Computed values

Within PBEsol, a (010)-oriented TiW2NbO8 surface (Imm2) (3.4 Å film) is found to have a work function Φ of 5.21 eV.